Simulation summary

When A-type Y₂O₃(0001) (d_slab = 17.4 Å) is calculated with CHGNet 0.3.0 (machine-learned potential), the surface energy γ is 0.64 J m-2. In experiments on Y2O3 (cubic, Ia-3), the mean surface energy is 1.66 J/m² (surface enthalpy).
When NaAgGeS₃ (P2₁, No. 4) is calculated with r2SCAN, the mean bond length at the Ag site for 4-fold coordination is 2.560 angstrom and the mean bond length at the Na site for 4-fold coordination is 2.774 angstrom.